First-principles data

TiIrAl<sub>5</sub> in P4/mmm, neutral Ti-on-Al antisite defect (11-fold site), 28-site supercell, all Δμ = 0 relative to the elemental phases; LDA (remark: doubtful: it includes the strain energy of another functional's geometry); E<sub>f</sub> 0.16 eV